Simulation summary

BaCs2SnTe4 (I-42m) / DD-r²SCANH with spin-orbit coupling / theoretical VBM–CBM gap: 2.1 eV
AlAsO4 (I-4) / HSE06 / net spin moment: 0.0 μB per atom
BiO2Rb (C2/c) / a calculation of effective masses (r²SCAN on HSE06's structure, without spin-orbit coupling) / hole effective mass in the lightest direction: 0.95 m_0 / maximum eigenvalue of the hole effective-mass tensor: 7.80 m_0 / energy separation to the next band at the valence band maximum: 0.89 eV / minimum CB to CB+1 separation ΔE_min around the CBM: 1.14 eV / minimum VB1–VB2 splitting over states near the VBM: 0.69 eV
AgF6Rb2Sc (Fm-3m) / r²SCAN+rVV10 / net spin moment: 0.0 μB per atom
BaMg2P2 (P-3m1) / r²SCAN+rVV10 / max. Brillouin FOM (n⁷p²/ρv): 462 10⁻⁹ m² s/kg / pressure derivative of the average refractive index (dn/dP): 5.24 10⁻³ per GPa / largest stress-optical coefficient: 17.57 per TPa / maximum acousto-optical figure of merit n⁶p²/(ρv³) for longitudinal sound waves: 5.09 10⁻¹⁵ s³/kg
NaZr2N3 (Immm) / r2SCAN / ΔE_f: -1.6 eV atom⁻¹
HfRe2 (P6_3/mmc) / r2SCAN / theoretical density: 17.83 g cm⁻³ / formation energy ΔE_cp relative to the most competing phases: -127 meV per atom / cohesive energy: 7.59 eV atom⁻¹ / DOS at the Fermi level: 0.67 per eV per atom
Li10Mn3Ni2O15 (C2/m) / r²SCAN+U (remark: the magnetic order is undecided) / maximum atomic magnetic moment μ_max: 2.60 μB / magnetization: 0.43 T
Ir6PSc2 (Fm-3m) / r2SCAN / solar absorptivity of a planar surface: 43 % / quasi-static Q_LSPR (−ε_1/ε_2) at 450 nm: 0.00 / reflectivity at 450 nm: 55 % / reflectance difference between polarizations at 450 nm: 0 points
Al6MoTi (P4/mmm) / r2SCAN / net spin moment: 0.0 μB per atom
CoGe2 (Fm-3m) / r2SCAN / V/N: 15 Å³ per atom
Cu2Ga2SSe3 (C2) / HSE06 / V/N: 21 Å³ per atom
HgISr (P4/nmm) / r²SCAN+rVV10 / V/N: 34 Å³ per atom
L11 AgPd / anisotropic Eliashberg theory in PBEsol / T_c obtained by solving the anisotropic Eliashberg equations: 0.0 K
AlDyO3 (P6_3/mmc) / r2SCAN / theoretical density: 6.72 g cm⁻³ / formation energy ΔE_cp relative to the most competing phases: 124 meV per atom [measured: AlDyO3 (perovskite, Pnma): density 7.702 g/cm³ (from unit-cell volume)]
Cu4S4Si (Pa-3) / r2SCAN / static dielectric constant: 10